Calculated properties

Task: estimate the PET-OMat-S (machine-learned potential) result for a neutral arsenic monovacancy (site 3 of 3) in Al2 As3 Ga2 Sb1 in R3m, no. 160 (32-site supercell, all Δμ = 0 relative to the elemental phases).
Answer: E_f 2.92 eV

Task: estimate the SevenNet-0 (machine-learned potential) result for a neutral Ge interstitial in PbGe7 in P3m1 (32-atom cell, Ge-rich).
Answer: E_f 0.03 eV

Q: What does r2SCAN meta-GGA give for a neutral cadmium monovacancy (next to 1 S and 3 Te) in Cd2 S1 Te1 in R3m, no. 160 (28-site supercell, all Δμ = 0 relative to the elemental phases) (remark: doubtful: it includes the strain energy of another functional's geometry)?
A: The E_f is 2.04 eV.

Q: What does DFT (PBE) give for a neutral Ge vacancy in Ti2SiGe in Pmmm (32-atom cell, from the pure elements)?
A: The E_f is 2.02 eV.

Q: What does DFT (PBE) give for a neutral scandium monovacancy (site 1 of 3) in O6 Sc3 Y1 in R3, no. 146 (40-site supercell, all Δμ = 0 relative to the elemental phases)?
A: The E_f is 13.01 eV.

Q: What does PET-OMAD-S (machine-learned potential) give for a neutral tantalum monovacancy in N2 Nb1 Ta1 in P-6m2, no. 187 (32-site supercell, all Δμ = 0 relative to the elemental phases)?
A: The E_f is 2.94 eV.

Task: estimate the DFT-LDA result for a neutral germanium self-interstitial in Ge7 S1 Se7 Sn1 in Pm, no. 6 (32-site supercell, all Δμ = 0 relative to the elemental phases) (remark: doubtful: it includes the strain energy of another functional's geometry).
Answer: E_f 1.08 eV

Task: estimate the r2SCAN+D3(BJ) result for a neutral sulfur monovacancy (site 3 of 3) in Pd1 S3 Se3 Ta2 in Cm, no. 8 (27-site supercell, all Δμ = 0 relative to the elemental phases).
Answer: E_f 2.75 eV

Task: estimate the WC result for a neutral titanium self-interstitial in δ′-Ti2N (nitrogen-rich, 30 atoms/cell) (remark: doubtful: it includes the strain energy of another functional's geometry).
Answer: E_f 6.58 eV

Task: estimate the SevenNet-l3i5 (machine-learned potential) result for a neutral zirconium monovacancy in Hf1 I2 N2 Zr1 in R3m, no. 160 (24-site supercell, all Δμ = 0 relative to the elemental phases) (remark: doubtful: it includes the strain energy of another functional's geometry).
Answer: E_f 7.71 eV

Q: What does LAK give for a neutral strontium monovacancy (next to 12 Sr) in Ba1 Sr4 in R-3m, no. 166 (strontium-rich, 35 atoms/cell) (remark: doubtful: it includes the strain energy of another functional's geometry)?
A: The E_f is 1.13 eV.

Q: What does DFT (PBEsol) give for neutral arsenic on the aluminum site (next to 1 As and 3 P) in Al2 As1 P1 in P3m1, no. 156 (32-site supercell, all Δμ = 0 relative to the elemental phases) (remark: doubtful: it includes the strain energy of another functional's geometry)?
A: The E_f is 2.24 eV.

Task: estimate the r2SCAN+rVV10 result for a neutral Ga vacancy (site 4 of 4) in Ga4TeSe3 in P3m1 (32-atom cell, from the pure elements) (remark: doubtful: it includes the strain energy of another functional's geometry).
Answer: E_f 2.64 eV

Q: What does DFT (PBE) give for a neutral Cu vacancy (8-fold site) in CaCu5 in P6/mmm (36-atom cell, Cu-rich)?
A: The E_f is 1.05 eV.

Q: What does PET-OMat-S (machine-learned potential) give for neutral germanium on the silicon site in Ge1 Hf1 N8 Si4 in I-4, no. 82 (28-site supercell, all Δμ = 0 relative to the elemental phases)?
A: The E_f is 2.39 eV.

Task: estimate the r2SCAN+rVV10 result for neutral hydrogen in an interstitial position in Al3 Ga1 N4 in P-43m, no. 215 (32-site supercell, all Δμ = 0 relative to the elemental phases) (remark: doubtful: it includes the strain energy of another functional's geometry).
Answer: E_f 3.72 eV

Q: What does r2SCAN meta-GGA give for a neutral germanium monovacancy (next to 6 S) in Ge4 S7 Se1 in R3m, no. 160 (24-site supercell, all Δμ = 0 relative to the elemental phases) (remark: doubtful: it includes the strain energy of another functional's geometry)?
A: The E_f is 4.77 eV.

Task: estimate the MACE-MPA-0 (machine-learned potential) result for a neutral tin monovacancy in Ge3 Si4 Sn1 in P3m1, no. 156 (32-site supercell, all Δμ = 0 relative to the elemental phases).
Answer: E_f 1.13 eV

Q: What does PBEsol+D3(BJ) give for neutral phosphorus on the indium site in As1 In2 P1 in I-42d, no. 122 (32-site supercell, all Δμ = 0 relative to the elemental phases) (remark: doubtful: it includes the strain energy of another functional's geometry)?
A: The E_f is 2.19 eV.

Task: estimate the PET-OMat-S (machine-learned potential) result for a neutral carbon monovacancy in C1 Si5 in P-6m2, no. 187 (silicon-rich, 36 atoms/cell).
Answer: E_f 1.00 eV

Q: What does LAK give for a neutral zinc self-interstitial in Cd2 Mg1 O6 Zn3 in P3m1, no. 156 (36-site supercell, all Δμ = 0 relative to the elemental phases) (remark: doubtful: it includes the strain energy of another functional's geometry)?
A: The E_f is 2.12 eV.

Q: What does DFT (PBE) give for a neutral Sc vacancy in rock-salt ScN in Fm-3m (32-atom cell, Sc-rich)?
A: The E_f is 9.19 eV.

Q: What does MACE-MPA-0 (machine-learned potential) give for neutral gallium on the scandium site (site 2 of 4) in Ga1 N3 Sc2 in P3m1, no. 156 (36-site supercell, all Δμ = 0 relative to the elemental phases)?
A: The E_f is 2.71 eV.

Task: estimate the rev-vdW-DF2 result for a neutral chlorine monovacancy (next to 1 Cd and 2 Zn) in Cd1 Cl8 Zn3 in R-3m, no. 166 (24-site supercell, all Δμ = 0 relative to the elemental phases).
Answer: E_f 3.25 eV